[PBE] Mn4CoNi3Ge4 (Pm, no. 6): volume = 13.0 Å3/atom
[PET-OMAD-S (machine-learned potential)] Cd6S3SeTe2 (P3m1, no. 156), +0.75% uniaxial strain along [11-20]: volume = 28.3 Å3/atom
[PBEsol] GeCSi6 (R3, no. 146), -2% biaxial strain in the (0001) plane: N(E) within ~0.2 eV of EF = 0.151 states/eV per atom
[PBEsol] LiAgF4 (P21/c, no. 14), +1.5% uniaxial strain along [100]: elastic strain energy = 0.489 meV per atom, uniaxial stress (+ tensile, − compressive) = 0.807 GPa
[optB86b-vdW] In3GaTeSe3 (Cm, no. 8), -1% uniaxial strain along [001] (remark: doubtful: the gap is so narrow that the bands may be inverted): me* = 0.07 m0
[PBE+D3] Ga3AlN3P (P3m1, no. 156): N(E) within ~0.4 eV of EF = 0.059 states/eV per atom
[PBE] ZnSiAsSb (R3m), +1% biaxial strain in the (0001) plane: volume = 26.0 Å3/atom
[PBE0@PBE] GaAlPAs (Pmm2), -0.8% uniaxial strain along [010]: calculated bandgap = 2.45 eV
[r²SCAN] Ru4Pt (P-3m1, no. 164), -2% biaxial strain in the (0001) plane: calculated bandgap = 0.00 eV
[SevenNet-0+D3(BJ) (machine-learned potential)] BiSbTe3 (R-3m, no. 166), R-3m order with 33% unlike pairs: volume = 32.4 Å3/atom
[PBE] ordered Ge0.75Si0.25 (P-4m2, no. 115): heat of formation = 0.02 eV/atom
[r²SCAN] SnGe5N8 (R-3m): calculated bandgap = 2.04 eV